First-principles data

Formula; Symmetry; System; Functional; Remark; Result
monoclinic Sc₄CN; P2/m; neutral Va_Sc center (next to 1 C and 2 N), 24-atom cell; r2SCAN+D3(BJ); -; density of electronic states g(E) within roughly 0.4 eV on either side of the Fermi level 0.668 states/eV per atom
monoclinic Cu₂GeTe₃; Cm; vanadium-on-germanium substitution, 1 in 5; PBEsol; doubtful: the average over energy may be far from the value at the Fermi level itself, and can even change the other way; density of electronic states g(E) within roughly 0.4 eV on either side of the Fermi level 0.286 states/eV per atom
monoclinic barium copper silver fluoride (Ba₂CuAgF₁₂); C2/m; -; SG4; -; density of electronic states g(E) within roughly 0.4 eV on either side of the Fermi level 0.514 states/eV per atom
L12 Ni₃Ge; Pm3̄m; Au_Ni center, 4.17% Au; PBEsol; -; density of electronic states g(E) within roughly 0.4 eV on either side of the Fermi level 0.598 states/eV per atom
tetragonal intermetallic Sc₃In₂Al; P4/mmm; Cd_In center, 1 in 8; mBEEF; -; density of electronic states g(E) within roughly 0.4 eV on either side of the Fermi level 0.746 states/eV per atom
tetragonal intermetallic La₂Pt₃AgSn₄; P4̄m2; -; PBEsol; -; density of electronic states g(E) within roughly 0.4 eV on either side of the Fermi level 0.465 states/eV per atom
orthorhombic yttrium manganese germanide (YMnGe); Pnma; Fe_Mn center, 1 in 8; r2SCAN; -; "density of electronic states g(E) within roughly 0.4 eV on either side of the Fermi level 0.599 states/eV per atom; spin polarization near E_F -3.64 %; total magnetization of the cell 0.870 μ_B; maximum local spin moment 3.647 μ_B"
orthorhombic intermetallic La₄Pt₃Cu; Pmm2; -; r2SCAN; -; density of electronic states g(E) within roughly 0.4 eV on either side of the Fermi level 0.775 states/eV per atom
rhombohedral intermetallic Ni₃Cu₃Al₂; R3m; -; r2SCAN+SOC; -; density of electronic states g(E) within roughly 0.4 eV on either side of the Fermi level 0.517 states/eV per atom
rhombohedral titanium carbide (Ti₈C₅); R3̄m; -; optB88-vdW; -; density of electronic states g(E) within roughly 0.4 eV on either side of the Fermi level 0.532 states/eV per atom
tetragonal intermetallic Pd₄NiAl₅; P4/mmm; -; r2SCAN; -; density of electronic states g(E) within roughly 0.4 eV on either side of the Fermi level 0.328 states/eV per atom
tetragonal intermetallic CaPd₂Zn₂; P4/mbm; Ag_Pd center, 1 in 12; vdW-DF-cx; -; density of electronic states g(E) within roughly 0.4 eV on either side of the Fermi level 0.352 states/eV per atom
tetragonal intermetallic Mg₃HfAu₄; P4/mmm; Ag_Mg center (site 1 of 2), 1 in 12; HSE06; -; density of electronic states g(E) within roughly 0.4 eV on either side of the Fermi level 0.384 states/eV per atom
tetragonal calcium palladium tin silicide (Ca₂Pd₄SnSi₃); P4̄m2; Al_Si center (5-fold site), 1 in 12; HISS; -; density of electronic states g(E) within roughly 0.4 eV on either side of the Fermi level 0.362 states/eV per atom
trigonal Hf₅Se₉Te; P3m1; Br_Se center (site 1 of 9), 1 in 27; r2SCAN+D3(BJ); -; density of electronic states g(E) within roughly 0.4 eV on either side of the Fermi level 0.215 states/eV per atom
TiNbZn4; F-43m; -; LDA; -; density of electronic states g(E) within roughly 0.4 eV on either side of the Fermi level 0.987 states/eV per atom
Fe2Sn13; P-1; -; N12; -; density of electronic states g(E) within roughly 0.4 eV on either side of the Fermi level 0.545 states/eV per atom
trigonal Pt₅S₄Se₃Te₃; P3m1; neutral Te_S center (site 3 of 4), 45-atom cell; HSEsol; -; density of electronic states g(E) within roughly 0.4 eV on either side of the Fermi level 0.171 states/eV per atom
triclinic Ga₇Al₇O₁₂F₂; P1̄; middle pair; r2SCAN+SOC; -; density of electronic states g(E) within roughly 0.4 eV on either side of the Fermi level 0.091 states/eV per atom
IrGe2; Fm-3m; Sb substituting for Ge, 1 in 16; rev-vdW-DF2; -; density of electronic states g(E) within roughly 0.4 eV on either side of the Fermi level 0.414 states/eV per atom
tetragonal intermetallic HfNbIn; I4mm; -; HSE06; -; density of electronic states g(E) within roughly 0.4 eV on either side of the Fermi level 0.720 states/eV per atom
tetragonal intermetallic TiRhPdGa; I4̄m2; neutral Ti_Ga center, 32-atom cell; PBEsol; doubtful: the average over energy may be far from the value at the Fermi level itself, and can even change the other way; density of electronic states g(E) within roughly 0.4 eV on either side of the Fermi level 0.560 states/eV per atom
MgZnCd2O4; Pmmm; -; PBEsol; -; "density of electronic states g(E) within roughly 0.4 eV on either side of the Fermi level 0.115 states/eV per atom; maximum phonon frequency at Γ (simulation cell) 517.9 cm⁻¹"
B2 IrAl; Pm3̄m; Li_Ir center, 1 in 16; PBEsol; -; density of electronic states g(E) within roughly 0.4 eV on either side of the Fermi level 0.187 states/eV per atom